Computed values

| Compound | Space group | System | Theory | Remark | Result |
|---|---|---|---|---|---|
| zinc blende CdTe | F-43m, #216 | Al dopant on a Cd site, μi = μi(pure element) for every species | HSE | not checked against measurements | formation energy with Fermi level in mid gap -0.09 eV; most stable charge with Fermi level in mid gap 1 e; formation energy with Fermi level at valence band top (charge +1) -0.88 eV |
| O vacancy plus N close to the interface between orthorhombic-phase HfO2(100) and amorphous SiO2 | - | located 0.3 Å inside the orthorhombic HfO2 layer from interface 1 | HISS | one site in one model; a metastable level in HSE06; the defect moves or rebonds away from this site; includes a wider rearrangement of the stack; the same calculation in HSE06 missed its lab check | transition level above valence band of orthorhombic HfO2 (+5/+4) 2.73 eV; transition level above valence band of orthorhombic HfO2 (+4/+3) 2.68 eV; transition level above valence band of orthorhombic HfO2 (+3/+2) 2.81 eV |
| extra O atom at an interstitial site near the amorphous SiO2/amorphous InGaZnO4 interface | - | interface #1, 4.7 Å into a-InGaZnO4, bonds: In ×1, O ×1, Zn ×1 for charge +2 and Ga ×1, In ×1, Zn ×1 for charge -2 | TASK | one site in one model; the glass itself may hold the carrier; not converged with the cell's size; its depth differs with its charge; the same calculation in HSE06 missed its lab check | transition level above valence band of amorphous InGaZnO4 (+1/0) 0.34 eV |
| cubic BN | - | C dopant on a N site paired with a S dopant on a N site, charge +1, spin 1/2, about Cs symmetry, nucleus: N with 4 B at 1.53 to 1.59 Å, 2.57 Å from the atom with the most spin, mean of 2 alike | HSE | - | principal ¹⁴N hyperfine value (smallest in size) 1.56 MHz; principal ¹⁴N hyperfine value (middle in size) 1.68 MHz; principal ¹⁴N hyperfine value (largest in size) 6.58 MHz; core-polarization part of the isotropic ¹⁴N hyperfine coupling -1.57 MHz |
| aqueous cleavage of the Si-Si bond of SiHF-Si on an edge of a ten-atom cage cut from silicon and capped with H, as on a (100) face (a cluster model of silicon) by acid hydrolysis with H3O⁺ | - | explicit solvation by 3 further H2O, 1 mol dm⁻³ etchant, by an associative mechanism | PBE0-D3(BJ)/SMD//B3LYP-D4 | this method missed its lab check; the change with temperature is unreliable; probably too high, as the hydronium must stay beside the bond | log10 of the Eyring rate per bond in s⁻¹ (80 °C, 1 mol/L of etchant) -11.2; log10 of the Eyring rate per bond in s⁻¹ (160 °C, 1 mol/L of etchant) -8.8 |
| amorphous GaZnO_x (Ga/Zn = 1/2) | - | Zn atom (neighbours O at 1.86, 1.91 and 1.94 Å; nearest metal Zn at 2.76 Å; 2.15 Å from the defect) at an O vacancy (charge +2; the missing O was bonded to 3 Zn; nearest metals Zn at 2.1 Å, Zn at 2.7 Å, Zn at 2.7 Å, Ga at 3.2 Å and Zn at 3.3 Å) | LAK on r2SCAN geometries | such values missed their lab check; a learned potential made the glass; includes a lasting rearrangement of the glass | quadrupole coupling C_Q of ⁶⁷Zn 52.1 MHz; field-gradient asymmetry η 0.30 |
| bare (101) surface of anatase TiO2 | - | ordered monolayer of the carboxylic acid C12H22O2 (R-COOH → RCOO* + H*, R = undec-10-enyl, H* on a surface anion), 5.17 × 10¹⁴ molecules/cm², 2 per cell | rev-vdW-DF2 | this kind of calculation missed its lab check | monolayer thickness (from the uncoated surface's top atom to the molecules', not counting H) 14.5 Å |
| amorphous In-Ga-Zn oxide (In:Ga:Zn = 1:1:2) | - | H atom (of a hydroxyl; nearest O at 0.989 and 1.80 Å; its O has Zn at 2.10 Å (which has 4 O), Zn at 2.13 Å (4 O), In at 2.19 Å (5 O)) at interstitial H (charge -1; as a hydroxyl; nearest metals Zn at 2.5 Å, Zn at 2.6 Å, Ga at 2.7 Å, In at 2.9 Å and Zn at 3.0 Å) | HSE06 on r2SCAN geometries | such values missed their lab check, which had only other elements; a learned potential made the glass; metals trap two of the electrons, and in HSE06 such forms are almost never as stable as charge +1; includes a lasting rearrangement of the glass | quadrupole coupling C_Q of ²H 0.226 MHz; field-gradient asymmetry η 0.02 |
| GaN(10-10) with each uppermost Ga singly capped by F and each uppermost N by H, at 8.1 adsorbed HF per nm² | - | reaction HF(g) → HF(surface, split or whole), 0.99 nm^2 surface supercell | RPBE//r2SCAN+rVV10 | not checked against measurements; a rebuilt layer, which a real surface needn't reach | mean reaction energy (from zero up to this coverage) -0.38 eV; mean reaction energy (from 6.1 per nm² up to this coverage) -0.34 eV |
| bare Pd(111) | - | reaction AlMe3 → AlMe2* + Me* (dissociative adsorption), 1.05 nm² cell | rev-vdW-DF2//r2SCAN+rVV10 | not checked against measurements; its electronic state is in doubt | adsorption energy before reaction (negative if bound) -1.96 eV; reaction energy (from the separated reactants to the product) -2.23 eV |
| the aqueous cleavage of the Si-N bond of Si(OH)3-NHSi(NH2)3 (a cluster model of silicon nitride) by HF with H3O⁺ | - | 3 further explicit waters, etchant at 1 mol/L, its parts already together, associative path | r2SCAN-D4/SMD//B3LYP-D4 | this method missed its lab check | Gibbs energy of the product complex relative to the separated reactants (25 °C) -89.7 kJ/mol |
| 4H-SiC | - | Cl dopant on a C site paired with a vanadium dopant on a Si site, 4H polytype, charge +2, spin 1, on the quasi-cubic site of C and the quasi-cubic site of Si, about C3v symmetry, nucleus: Si with 4 C at 1.89 to 1.96 Å, 4.37 Å from the atom with the most spin | HSE | the isotropic part lacks core polarization | principal ²⁹Si hyperfine value (smallest in size) 2.08 MHz; principal ²⁹Si hyperfine value (middle in size) 2.08 MHz; principal ²⁹Si hyperfine value (largest in size) 2.86 MHz |